Formula & System & Functional & ¹⁴N A-tensor eigenvalue of smallest magnitude [MHz] & Principal component of A(¹⁴N) with the second-largest magnitude [MHz] & Largest-magnitude principal value of the ¹⁴N hyperfine tensor [MHz] & Part of the ¹⁴N hyperfine constant a$_{iso}$ due to core-electron spin polarization [MHz] \\
\hline
wurtzite gallium mononitride & iridium in an interstitial position ($\mathrm{Ir_{i}}$), charge 0, spin 1/2, about Cs symmetry, nucleus: N with 3 Ga at 1.88 to 2.02 Å and 1 Ir at 1.99 Å, 1.99 Å from the atom with the most spin, mean of 2 alike & DFT-HSE06 & -1.83 & -2.15 & 27.7 & -9.70 \\